| Formula | Space group | System | Method | Remark | Surface energy [J/m2] |
|---|---|---|---|---|---|
| BiCu16Ga8Al7Te32 | P-4 | (110) surface | r2SCAN | - | 0.33 |
| (210) HfRe surface | Pm3̄m | - | PBEsol | - | 3.04 |
| (011) LiMgGaP₂ surface | Fdd2 | - | r2SCAN | - | 0.70 |
| (201̄) BaCu₃PaSe₅ surface | C2/m | - | r2SCAN | may be polar | 0.40 |
| (100) Zr₃₆O₃₇ surface | Amm2 | - | r2SCAN | - | 1.70 |
| GaV3O8 | Cm | (111) surface | r2SCAN+U+rVV10 | may be polar | 0.98 |
| (113) Ta₃Be₂Si surface | Cmcm | - | LDA | - | 3.12 |
| (100) PbLa₂Se₄ surface | I4̄2d | alternative termination | r2SCAN+rVV10 | may be polar | 0.80 |